Calculated properties

formula & symmetry & method & bulk elastic modulus [GPa] \\
\hline
ScNi2Ge3 & I4/mmm & r2SCAN meta-GGA & 93 \\
Cs2Si2Se5 & C2/c & r2SCAN+rVV10 & 14 \\
Cs2NiAs2 & Cmcm & r2SCAN meta-GGA & 20 \\
LuCo3CuB & P6/mmm & r2SCAN meta-GGA & 160 \\